Y₄CoPd(0 0 1) in No. 15 (10.2 Å film) was studied in MACE-MPA-0 (machine-learned potential), where its surface energy equals 0.88 J/m².

K substituting for Sr in SrMg2Au in Cmcm (1 in 8) was studied in r2SCAN meta-GGA, where its lattice constant a equals 4.427 Å, its lattice constant b equals 11.44 Å, its lattice constant c equals 8.359 Å, its mean distance from the doped site to its 13 nearest neighbours equals 3.601 Å and its change in volume per atom equals 0.809 %.